Computed values

When the reaction HfCp(NMe2)3 → Hf(C5H5)(NMe2)2* + NMe2* (HfCp(NMe2)3 = (cyclopentadienyl)tris(dimethylamido)hafnium) on clean a-HfO2 surface (1.19 nm² slab cell, gas phase at 10 Pa) is calculated with transition-state theory on optB88-vdW//r2SCAN+rVV10 (remark: r2SCAN+rVV10 missed its lab check on sticking probabilities; crowded by its periodic images; one patch of a glass that a learned potential made), the lg(r_net / s⁻¹) per site, competing pathways excluded, T = 150 °C is 4.1, the lg(r_net / s⁻¹) per site, competing pathways excluded, T = 250 °C is 4.1, the lg(r_net / s⁻¹) per site, competing pathways excluded, T = 350 °C is 4.0 and the lg(r_net / s⁻¹) per site, competing pathways excluded, T = 450 °C is 4.0.